First-principles data

Y2Cu3O6 in C2/m; r²SCAN+U; crystal density: 5.96 g/cc; energy above the lowest-energy combination of other phases: 98 meV per atom
Zn3GaS4Cl in I-4; r²SCAN+rVV10; crystal density: 3.82 g/cc; energy above the lowest-energy combination of other phases: 18 meV per atom; cohesive energy: 3.39 eV/atom
Mn2Fe2Rh5Hg3 in Pmm2; r2SCAN; crystal density: 11.48 g/cc; energy above the lowest-energy combination of other phases: 53 meV per atom; cohesive energy: 3.91 eV/atom; Fermi-level density of states: 0.46 per eV per atom
In2W3O12 in P213; PBEsol; crystal density: 4.76 g/cc; energy above the lowest-energy combination of other phases: 36 meV per atom
Ba2Ca3B2C3N4 in Fmmm; r2SCAN; crystal density: 3.81 g/cc; energy above the lowest-energy combination of other phases: 17 meV per atom; cohesive energy: 5.53 eV/atom
NiPt3 in R-3m; r2SCAN; crystal density: 18.54 g/cc; energy above the lowest-energy combination of other phases: 3 meV per atom; cohesive energy: 5.52 eV/atom; Fermi-level density of states: 0.84 per eV per atom
Pb2ZrTiO6 in I4mm; r2SCAN; crystal density: 7.94 g/cc; energy above the lowest-energy combination of other phases: 31 meV per atom; cohesive energy: 5.92 eV/atom
Ag2CdSiTeS3 in Cm; r²SCAN+rVV10; crystal density: 5.07 g/cc; energy above the lowest-energy combination of other phases: 77 meV per atom; cohesive energy: 3.45 eV/atom
AlN in F-43m; r2SCAN; crystal density: 3.26 g/cc; cohesive energy: 5.80 eV/atom [experimental value: AlN (P63mc): density = 3.23 g/cm³ (typical polycrystalline ceramic), cohesive energy = 266 kcal/mol (atomization energy per formula unit)]
HfTi5C4N2 in P3m1; r2SCAN; crystal density: 6.62 g/cc; energy above the lowest-energy combination of other phases: 33 meV per atom; cohesive energy: 7.14 eV/atom; Fermi-level density of states: 0.21 per eV per atom
AuCu3-type GdSn3; r2SCAN; crystal density: 8.19 g/cc; energy above the lowest-energy combination of other phases: 46 meV per atom; cohesive energy: 3.87 eV/atom; Fermi-level density of states: 0.58 per eV per atom
ScPt3 in R-3m; r2SCAN; crystal density: 16.54 g/cc; energy above the lowest-energy combination of other phases: 36 meV per atom; cohesive energy: 6.35 eV/atom; Fermi-level density of states: 0.82 per eV per atom
PbTiI6 in P-31c; r²SCAN+rVV10; crystal density: 5.29 g/cc; energy above the lowest-energy combination of other phases: 21 meV per atom; cohesive energy: 2.87 eV/atom
LiMg2Al2NbSi2O12 in P21; r2SCAN; crystal density: 3.38 g/cc; energy above the lowest-energy combination of other phases: 50 meV per atom; cohesive energy: 6.13 eV/atom
Ti7Ta2O7N2 in Amm2; r2SCAN; crystal density: 7.36 g/cc; energy above the lowest-energy combination of other phases: 42 meV per atom; cohesive energy: 6.81 eV/atom; Fermi-level density of states: 0.09 per eV per atom
Ca3Ir8Ge4As4 in P4/mmm; PBEsol; crystal density: 10.54 g/cc; energy above the lowest-energy combination of other phases: 89 meV per atom; Fermi-level density of states: 0.36 per eV per atom